Formula & Space group & System & Theory & Remark & Result \\
\hline
ordered Sn$_{0.2}$Ge$_{0.8}$ & Imm2 & arsenic on the germanium site (site 5 of 5), 6.25% As & DFT-r2SCAN & - & density of electronic states g(E) within roughly 0.4 eV on either side of the Fermi level 0.139 states/eV per atom \\
Mo$_6$InAs & Pm-3 & neutral indium-site vacancy, 32-atom cell & DFT-PBE & - & density of electronic states g(E) within roughly 0.4 eV on either side of the Fermi level 0.556 states/eV per atom \\
ordered Zr$_{0.2}$Ti$_{0.8}$N & R-3m & - & DFT-r2SCAN & - & density of electronic states g(E) within roughly 0.4 eV on either side of the Fermi level 0.397 states/eV per atom \\
PbCaTa$_2$O$_6$ & I-42m & - & optB88-vdW & - & density of electronic states g(E) within roughly 0.4 eV on either side of the Fermi level 0.342 states/eV per atom \\
C15 CaAl$_2$ & - & neutral interstitial carbon atom, 24-atom cell & DFT-r2SCAN & - & density of electronic states g(E) within roughly 0.4 eV on either side of the Fermi level 0.391 states/eV per atom \\
Hf$_4$Co$_7$Ge$_6$ & Im-3m & - & LAK & - & density of electronic states g(E) within roughly 0.4 eV on either side of the Fermi level 0.367 states/eV per atom \\
Zr$_2$N & P4$_2$/mnm & neutral nitrogen-site vacancy, 24-atom cell & DFT-PBEsol & doubtful: the average over energy may be far from the value at the Fermi level itself, and can even change the other way & density of electronic states g(E) within roughly 0.4 eV on either side of the Fermi level 0.634 states/eV per atom \\
PaPt$_3$ & P6$_3$/mmc & - & optB88-vdW & - & density of electronic states g(E) within roughly 0.4 eV on either side of the Fermi level 0.619 states/eV per atom \\
HfZr2Ti2N5 & Cm & - & DFT-r2SCAN & - & density of electronic states g(E) within roughly 0.4 eV on either side of the Fermi level 0.366 states/eV per atom \\
CsCl-type RuAl & - & neutral aluminum-site vacancy, 32-atom cell & DFT-PBE & - & density of electronic states g(E) within roughly 0.4 eV on either side of the Fermi level 0.845 states/eV per atom \\
Fe$_2$Pt$_3$Ni$_3$ & P4mm & copper on the nickel site (next to 4 Fe, 4 Ni and 4 Pt), 16.7% Cu & DFT-PBE & - & density of electronic states g(E) within roughly 0.4 eV on either side of the Fermi level 0.944 states/eV per atom; spin polarization P close to the Fermi level -50.27 %; net spin magnetic moment per cell 18.11 Bohr magnetons; max. atomic spin moment m$_s$ 3.082 Bohr magnetons \\
WMo & Pmm2 & Zr substituting for W (site 3 of 4), 1 in 16 & r2SCAN+SOC & - & density of electronic states g(E) within roughly 0.4 eV on either side of the Fermi level 0.453 states/eV per atom \\
HfZrGe2Si2 & F222 & - & DFT-PBEsol & - & density of electronic states g(E) within roughly 0.4 eV on either side of the Fermi level 0.324 states/eV per atom; ΔH$_{mix}$ relative to ZrGeSi (F222) and HfGeSi (F222) 0.828 meV per atom \\
PtAu & R-3m & neutral platinum-site vacancy, 32-atom cell & DFT-r2SCAN & - & density of electronic states g(E) within roughly 0.4 eV on either side of the Fermi level 0.616 states/eV per atom \\
Ta$_6$AuSb & Pm-3 & - & AM05 & doubtful & density of electronic states g(E) within roughly 0.4 eV on either side of the Fermi level 1.075 states/eV per atom \\
Zr$_4$WC$_5$ & R-3m & neutral carbon-site vacancy (site 2 of 3), 30-atom cell & DFT-r2SCAN & - & density of electronic states g(E) within roughly 0.4 eV on either side of the Fermi level 0.263 states/eV per atom \\
MoAs2 & C2/m & Ta substituting for Mo, 25% Ta & rSCAN & - & density of electronic states g(E) within roughly 0.4 eV on either side of the Fermi level 0.408 states/eV per atom \\
Li & Im-3m & neutral C interstitial, 54-atom cell & DFT-r2SCAN & - & density of electronic states g(E) within roughly 0.4 eV on either side of the Fermi level 0.424 states/eV per atom \\
Zr$_2$VCoH$_6$ & Amm2 & - & revPBE & - & density of electronic states g(E) within roughly 0.4 eV on either side of the Fermi level 0.422 states/eV per atom; spin polarization P close to the Fermi level -11.56 %; max. atomic spin moment m$_s$ 1.084 Bohr magnetons \\
MoVS$_2$Te$_2$ & P3m1 & neutral vanadium-site vacancy, 24-atom cell & PBE+D3(BJ) & - & density of electronic states g(E) within roughly 0.4 eV on either side of the Fermi level 0.343 states/eV per atom; spin polarization P close to the Fermi level 1.55 %; net spin magnetic moment per cell 0.437 Bohr magnetons; max. atomic spin moment m$_s$ 0.124 Bohr magnetons \\
Ba$_3$TaTi$_2$O$_9$ & P-3m1 & neutral oxygen-site vacancy (next to 1 Ta and 1 Ti), 30-atom cell & DFT-r2SCAN & - & density of electronic states g(E) within roughly 0.4 eV on either side of the Fermi level 0.295 states/eV per atom \\
TiAl & P-6m2 & tungsten on the titanium site, 1 in 18 & DFT-PBE & - & density of electronic states g(E) within roughly 0.4 eV on either side of the Fermi level 1.022 states/eV per atom \\
CSi$_3$ & R-3m & - & DFT (LDA) & doubtful & density of electronic states g(E) within roughly 0.4 eV on either side of the Fermi level 0.177 states/eV per atom \\
Pt$_6$Li$_3$Pd & Pm & - & LAK & - & density of electronic states g(E) within roughly 0.4 eV on either side of the Fermi level 0.634 states/eV per atom \\